Within GGA-PBEsol, Tl substituting for Ga in VGa2Al8 (space group P-1) (1 in 6) is found to have a near-Fermi-level density of states (DOS, window half-width ≈ 0.4 eV) of 0.436 states/eV per atom.

Within r²SCAN, LiI (space group Fm-3m) is found to have a computed largest eigenvalue gap in the neighborhood of the Fermi level of 5.076 eV and a computed energy separation between the highest filled and lowest empty states of 5.076 eV. As measured, it has a band gap of 6.0 eV.

Within r²SCAN, the (1 0 0) facet of ZrMo4 (space group #87) (7.2 Å film) is found to have a workfunction of 4.34 eV.

Within HSE, BeHg6Te7 (space group #146) is found to have a computed largest eigenvalue gap in the neighborhood of the Fermi level of 0.495 eV and a computed energy separation between the highest filled and lowest empty states of 0.495 eV.